First-principles data

elementary step TaCl<sub>5</sub>* + AlI<sub>2</sub>* → TaCl<sub>4</sub>* + AlClI<sub>2</sub>* on Al-terminated Al<sub>3</sub>Ta(110); RPBE//rev-vdW-DF2 (remark: this method puts whole depositions too far uphill; the program warned about an electronic state); ΔE<sub>r</sub> (each adsorbed species calculated separately) -1.24 eV
rock salt GaN with Zn on 4.17% of the cation sites and Zr on 4.17% of the cation sites, stress-free, one quasi-random Ga44Zn2Zr2N48 cell; HSE06 on r2SCAN+rVV10 geometries (remark: the same calculation in r2SCAN+rVV10 missed its lab check); total energy difference with respect to the wurtzite phase 857.3 meV per formula unit
methylated silica glass (SiCOH) with three Si atoms for every two methyl groups (simulation cell Si<sub>27</sub>C<sub>18</sub>O<sub>45</sub>H<sub>54</sub>), reaction Si-CH3 + H2S → Si-SH + CH4 of one molecule with one Si-CH3 bond, for a single bond of 1.84 Å chosen as representative, the attacked Si having 3 O and 1 C nearest neighbours and the leaving C having 3 H and 1 Si at 111°, 111° and 111° to the bond, before the molecule is introduced; r2SCAN+rVV10 (remark: the glass is a bond-switching model); partial charge of the attacked silicon from Bader analysis 3.16 e; AIM charge on the departing carbon atom -0.76 e
H transfer from NH<sub>3</sub>* to iPr-amd* to form HiPr-amd* and NH<sub>2</sub>* on Co(0001), HiPr-amd: N,N'-diisopropylacetamidine, iPr-amd: N,N'-diisopropylacetamidinate; harmonic transition-state theory on r2SCAN+rVV10//rev-vdW-DF2 (remark: the same calculation in rev-vdW-DF2 missed its lab check on barriers); log10 of the forward reaction rate per site in s⁻¹ at unit coverages and 200 °C 2.3; log10 of the forward reaction rate per site in s⁻¹ at unit coverages and 300 °C 4.0; log10 of the forward reaction rate per site in s⁻¹ at unit coverages and 400 °C 5.1; log10 of the reverse rate coefficient in s⁻¹ per surface site at 300 °C, for unit coverages of the reacting species 9.5
surface decomposition of SiHN(CH<sub>3</sub>)<sub>2</sub>* to SiN(CH<sub>3</sub>)<sub>2</sub>* + H* on the Si termination of CoSi<sub>2</sub>(111); r2SCAN+rVV10//rev-vdW-DF2 (remark: not checked against measurements); ΔE<sub>r</sub> (each adsorbed species calculated separately) -0.21 eV
tetragonal ZrO<sub>2</sub>, Be substitutional on Zr (Be<sub>Zr</sub>); r2SCAN meta-GGA (remark: this charge state isn't settled); nearest-neighbour Be–O distance, charge state +4 1.55 Å; off-center distance of the Be dopant, charge state +4 0.92 Å; nearest-neighbour Be–O distance, charge state +3 1.58 Å; off-center distance of the Be dopant, charge state +3 0.77 Å
wurtzite AlN (P63mc), As on Al's site, charge -1, spin 1/2, about Cs symmetry, nucleus: Al with 4 N at 1.83 to 1.91 Å, 3.42 Å from the atom with the most spin, mean of 2 alike; r2SCAN on HSE06 geometries (remark: this charge is never the stable one; the isotropic part lacks core polarization); ²⁷Al isotropic hyperfine coupling constant -9.70 MHz; ²⁷Al dipolar hyperfine coupling b (A<sub>∥</sub> = a<sub>iso</sub> + 2b) 0.45 MHz
m-HfO<sub>2</sub>(001)/a-SiO<sub>2</sub> heterostructure, O atom (bonded to 1 Si at 1.61 Å and 2 Hf at 2.26 to 2.29 Å; 4.7 Å from the defect's centre; 0.2 Å into the monoclinic HfO2 from the interface) at an O vacancy with 2 La in place of 2 Hf beside it (charge 0; 0.9 Å into the monoclinic HfO2 from the interface) in a stack; HSE06 ΔSCF (remark: atoms' shifts narrowly missed their lab check; one small model of the interface; includes a wider rearrangement of the stack); ΔE<sub>B</sub>(O 1s) relative to the average inside defect-free monoclinic HfO<sub>2</sub> 0.62 eV